formula & symmetry & case & functional & remark & surface energy [J/m2] \\
\hline
monoclinic Ta2MoGe2Si4 & C2 & (001) facet, film 19.8 angstroms in thickness & DFT-LDA & doubtful: it includes the strain energy of another functional's geometry & 2.2 \\
tetragonal CrAl4 & I4/m & (101) facet, film 12.1 angstroms in thickness & r²SCAN & doubtful & 1.3 \\
rhombohedral PbSnSSe & R3m & (11-20) facet, film 4.2 angstroms in thickness & MS1 & doubtful: it includes the strain energy of another functional's geometry & 0.1 \\
hexagonal ordered CaZnSi0.5Ge0.5 & P-6m2 & (11-20) facet, film 4.2 angstroms in thickness & r²SCAN & - & 1.1 \\